* aluminum iridium oxide Al₂IrO₆ (#162), (101̄1)-oriented surface: r²SCAN WF 6.63 eV
* Zr8CrCo15 (R-3m): r²SCAN formation energy -0.20 eV per atom
* K₂AlSiB₆ (#160): HSE06 computed direct gap Eg^dir 1.00 eV
* Nb-V-Mn compound Nb₄V₃Mn₁₁ (#164), (101̄2)-oriented surface: r²SCAN surface formation energy 2.31 J/m2